1. Ti3Cr3Si2 (R32): RPA@r2SCAN E_mix (ref. Ti3Si and Cr3Si, both Pm-3n) -1.428 meV atom⁻¹
2. tetragonal TiCr5Si2 (P-4m2, no. 115): MS1 (remark: doubtful: it includes the strain energy of another functional's geometry) E_mix (ref. Ti3Si and Cr3Si, both Pm-3n) 7.707 meV atom⁻¹
3. tetragonal Ti5CrSi2 (P-4m2, no. 115): RPA@r2SCAN E_mix (ref. Ti3Si and Cr3Si, both Pm-3n) 19.72 meV atom⁻¹